DFT results

## orthorhombic VScGdB6 in Pmma, orthorhombic
PBE results
net spin moment: 0.00 μ_B/atom

## tetragonal dicobalt phosphide in P4/nmm, tetragonal
r2SCAN results
net spin moment: 0.00 μ_B/atom

## tetragonal Nb2La2As2O3 in I4/mmm, tetragonal
r2SCAN results
net spin moment: 0.00 μ_B/atom

## rhombohedral Cu3Te2 in R-3m, rhombohedral
rev-vdW-DF2 results
net spin moment: 0.00 μ_B/atom